Crystal, Symmetry, System, observed, Method, Remark, Result
MoNb14Ta, No. 123, "neutral missing Nb atom (site 4 of 5), 32-atom host supercell", -, r2SCAN meta-GGA, -, density of electronic states g(E) within roughly 0.4 eV on either side of the Fermi level 1.181 states/eV per atom
AlSe2Y4, No. 63, -, -, MACE-MPA-0 (machine-learned potential), -, lowest zone-center optical phonon frequency (negative if imaginary) -45.75 cm⁻¹
Ga2In2SSe3, No. 156, "substitutional Zn impurity at the In site (next to 1 In and 3 S), 1 out of 8", -, HSE06 hybrid DFT, doubtful, total magnetization of the cell 0.500 μ_B; maximum spin magnetic moment on a single atom 0.079 μ_B
BaPdTe, No. 194, "substitutional Y impurity at the Ba site, 1 out of 8", -, AM05, doubtful: it includes the strain energy of another functional's geometry, substitution energy E_sub 1.27 eV
AlNb14Ti, No. 123, "neutral missing Nb atom (site 4 of 5), 32-atom cell, chemical potentials of the pure elements", -, r2SCAN+SOC, doubtful: it includes the strain energy of another functional's geometry, defect formation energy 2.03 eV
Zr2Ta2Rh, I4/mmm, "(110) surface, 9.4 Å film", -, BEEF-vdW, -, electron work function 4.33 eV
MoTa, No. 12, "(100) surface, film 15.9 angstroms in thickness", -, MS0, doubtful, density of electronic states g(E) within roughly 0.2 eV on either side of the Fermi level 0.666 states/eV per atom
SSe2Zn3, No. 9, "(010) surface, film 17.6 angstroms in thickness", -, Stillinger-Weber (force field), -, specific surface energy 1.04 J m⁻²
CuMg4Y, No. 65, "substitutional Cd impurity at the Mg site (site 2 of 6), 1 out of 32", -, DFT-LDA, doubtful: it includes the strain energy of another functional's geometry, substitution energy E_sub -0.39 eV
CdSiP2, I-42d, "Ni substituting for Cd, 1 in 10", -, r2SCAN+rVV10, -, substitution energy E_sub 0.94 eV
PSc6Se2Te3, No. 12, "substitutional Mo impurity at the Sc site (site 2 of 2), 1 out of 18", -, r2SCAN meta-GGA, -, cell parameter a 6.885 Å; lattice constant b 11.91 Å; lattice parameter c 6.948 Å; relative change in volume per atom -0.824 %
CaAu4Ag2, I4/mmm, "(101) surface, 4.3 Å film", -, DFT-LDA, doubtful: it includes the strain energy of another functional's geometry, specific surface energy 1.38 J m⁻²
Nb5Se4, No. 87, "substitutional W impurity at the Nb site (12-fold site), 1 out of 15", -, r2SCAN meta-GGA, -, cell parameter a 9.931 Å; lattice parameter c 3.444 Å; average distance from the dopant site to its 12 nearest neighbors 2.857 Å; relative change in volume per atom -0.425 %
Hf5ZrC6, P-3m1, "neutral Hf vacancy (site 1 of 3), 36-atom cell", -, rMS-RPBEl, -, density of electronic states g(E) within roughly 0.4 eV on either side of the Fermi level 0.280 states/eV per atom
YCuP, P-6m2, "(11-20) surface, 11.7 Å film", -, HISS, -, calculated energy band gap 0.00 eV
Ge3Si8Sn5, No. 1, -, -, HSE06 hybrid DFT, -, calculated largest spacing between adjacent energy levels near the Fermi level 0.655 eV; calculated occupied-unoccupied gap 0.655 eV
IrRu2Sc3, -, "(10-10) thin film, approximately 8 Å thick, {211} in cubic notation, with platinum replacing the outermost iridium", -, DFT (PBEsol), -, ⟨d_NN⟩ 2.641 Å; out-of-plane distance between the outermost atoms 6.444 Å; distance from a substituted site to the nearest host atom in the film 2.585 Å
Pd2Pt9Zn, No. 123, "neutral missing Zn atom, 48-atom host supercell", -, r2SCAN meta-GGA, -, density of electronic states g(E) within roughly 0.4 eV on either side of the Fermi level 1.183 states/eV per atom
AuCu2, I41/amd, "(001) surface, 11.5 Å film", -, EAM (force field), -, specific surface energy 1.31 J m⁻²
Al2AuTi3, No. 123, "(110) surface, film 4.0 angstroms in thickness", -, HSE06 hybrid DFT, doubtful: it includes the strain energy of another functional's geometry, specific surface energy 1.80 J m⁻²
Mo2Se8TiW, No. 25, "neutral native Mo interstitial, 24-atom host supercell", -, OFR2, "doubtful: the average over energy may be far from the value at the Fermi level itself, and can even change the other way", density of electronic states g(E) within roughly 0.4 eV on either side of the Fermi level 0.116 states/eV per atom
Cd3Hg2S5, Imm2, -, -, PET-OMat-S (machine-learned potential), -, bulk modulus K 52 GPa
D019 trititanium aluminide, -, "(10-11) surface, film 10.1 angstroms in thickness", -, HISS, -, electron work function 3.94 eV
CoPtCu2, P4mm, "Ir substituting for Pt, 1 in 8", -, MS-B86bl, -, density of electronic states g(E) within roughly 0.4 eV on either side of the Fermi level 0.621 states/eV per atom; spin polarization P close to the Fermi level -27.21 %; total magnetization of the cell 16.23 μ_B; maximum spin magnetic moment on a single atom 1.923 μ_B
Hf3PdCoCuAl3, P-6, -, -, DFT (PBEsol), "doubtful: the average over energy may be far from the value at the Fermi level itself, and can even change the other way", density of electronic states g(E) within roughly 0.4 eV on either side of the Fermi level 0.439 states/eV per atom
SiC (silicon carbide), No. 160, "2D slab, 3 ML", "SiC (4H, P63mc): electron affinity 3.8 eV (approximate value)", TASK, doubtful, electron affinity χ 2.12 eV
orthorhombic CuGeO3, Pmma, "sheet, 1 layer", -, rVV10+SOC, not the ground state; doubtful, electron work function 6.47 eV
SnHg3Se4, Pmn21, "(010) surface, 15.0 Å film", -, HISS+SOC, -, IP 5.20 eV
Fe5PdPt4, No. 10, -, -, EAM (force field), -, cell volume per atom 12.9 Å^3/atom
SnSe (tin selenide), -, "substitutional Ag impurity at the Sn site in a sheet, 1 out of 18", -, HSE06 hybrid DFT, doubtful, electron work function 4.49 eV
As2Cu3K3, No. 166, "neutral missing K atom (14-fold site), 32-atom cell, chemical potentials of the pure elements", -, HSE06 hybrid DFT, doubtful: it includes the strain energy of another functional's geometry, defect formation energy 2.07 eV
CHf2Ru6, No. 225, -, -, PET-OMat-S (machine-learned potential), -, bulk modulus K 244 GPa